Simulation summary

Q: What does DFT (LDA) give for HfS [P63mc]?
A: The cell volume per atom is 19.5 Å3/atom.

Task: estimate the rMS-RPBEl result for W3Nb3Ge2Si [P-62m, no. 189].
Answer: cell volume per atom 15.7 Å3/atom

Task: estimate the mBEEF result for CoNbTi4 [P4/mmm, no. 123] (+6.75% shear strain between [001] and [100]).
Answer: mean density of states in a window of roughly ±0.2 eV centred on E_F 1.070 states/eV per atom, near-E_F spin polarization 1.73 % and largest atomic spin magnetic moment 1.202 μ_B

Task: estimate the DFT (r2SCAN) result for Zr2As [I4/mmm, no. 139] (-1% uniaxial strain along [001]).
Answer: cell volume per atom 19.6 Å3/atom